[r2SCAN+U] Ag2F8FeRb in P-1, No. 2: E above hull = 69 meV atom⁻¹, crystal density = 4.46 g/cc
[DFT-r2SCAN] Ni5Pd2 in Ibam: site-resolved magnetic moment (Pd) = 0.24 Bohr magnetons
[DFT-r2SCAN] HfZrCuIn in P4mm: K_0 = 115 GPa
[DFT-HSE06] four-layer hexagonal BaO3Ru: hole DOS effective mass = 6.1 m₀, effective density of states in the valence band at 300 K = 3.8e+20 cm^-3
[DFT-r2SCAN] AuSiTh in P-6m2, No. 187: formation enthalpy = -0.85 eV atom⁻¹
[DFT-r2SCAN] Er5Ni2Te2 in Cmcm: plasma frequency ω_p = 1.67 eV, rms Fermi velocity ⟨v_F²⟩^(1/2) = 1.85 ×10⁵ m/s, λ × ρ_0 = 36.4 ×10⁻¹⁶ Ω m², lowest Drude plasma frequency = 1.37 eV, ω_p,max = 2.03 eV, ρλ product along the best axis = 26.0 ×10⁻¹⁶ Ω m²
[DFT-r2SCAN] PdPt12V3 in P4/mmm, No. 123: Fermi-level DOS projected onto V 3d orbitals (per eV per V atom) = 1.35, Fermi-level DOS projected onto Pd 4d orbitals (per eV per Pd atom) = 0.78, Fermi-level DOS projected onto Pt 5d orbitals (per eV per Pt atom) = 0.85
[DFT-r2SCAN] Ag2BaCa2 in I4/mmm, No. 139: Im ε_inter at ħω = 3 eV = 2.1, Im ε_inter at ħω = 5 eV = 2.8
[DFT-HSE06] C4H7NO6 in P21/c: computed E_g = 5.06 eV
[r2SCAN+rVV10] Ag2MnSnTe4 in I-42m: zz component of the Sn electric-field-gradient tensor in its principal axis system = 1.35 ×10²¹ V/m², asymmetry parameter η of the Sn EFG tensor = 0.12, zz component of the Te electric-field-gradient tensor in its principal axis system = 43.9 ×10²¹ V/m², asymmetry parameter η of the Te EFG tensor = 0.15
[DFT-r2SCAN] Th6AsSe2S3 in C2/m: DOS(E_F) (with SOC) = 0.58 per eV per atom
[DFT-r2SCAN] SrMg2PtAu in I4mm: V/N = 22.6 Å³/atom
[DFT-r2SCAN] CaCd2F6 in P4_2/mnm, No. 136: V/N = 15.5 Å³/atom
[DFT-r2SCAN] IrMg3Pt2 in Cmmm, No. 65: average Bader volume per Mg atom = 4.9 Å^3, average Bader volume per Ir atom = 25.5 Å^3, average Bader volume per Pt atom = 25.2 Å^3
[DFT-r2SCAN] Fe6Ge2Si in P-62m, No. 189: d_NN(Fe–Si) = 2.27 Å, d_NN(Fe–Ge) = 2.41 Å
[DFT-r2SCAN] AsNNi2Sr in Cmcm, No. 63: zz component of the Sr electric-field-gradient tensor in its principal axis system = -5.73 ×10²¹ V/m², asymmetry parameter η of the Sr EFG tensor = 0.77, absolute value of eQV_zz/h at the strontium nucleus = 42.3 MHz, maximum strontium nuclear quadrupole resonance (NQR) frequency = 6.70 MHz, zz component of the Ni electric-field-gradient tensor in its principal axis system = -2.37 ×10²¹ V/m², asymmetry parameter η of the Ni EFG tensor = 0.70